| Compound | Space group | Case | Functional | Remark | ³⁵Cl isotropic hyperfine coupling constant [MHz] | ³⁵Cl dipolar hyperfine constant T (A∥ = a_iso + 2T) [MHz] |
|---|---|---|---|---|---|---|
| monoclinic ZrO2 | P2_1/c, no. 14 | Ca_Zr-Cl_O associate, charge -2, spin 1/2, on the O site with 3 Zr at a mean 2.09 Å, about C1 symmetry, nucleus: Cl with 2 Zr at 2.44 to 2.47 Å, 3 O at 2.62 to 2.78 Å and 1 Ca at 2.66 Å, part of the defect, 2.47 Å from the atom with the most spin | r2SCAN on HSE06 geometries | the isotropic part lacks core polarization; in a test radical the isotropic part was over 25% off the all-electron value | -1.16 | -0.23 |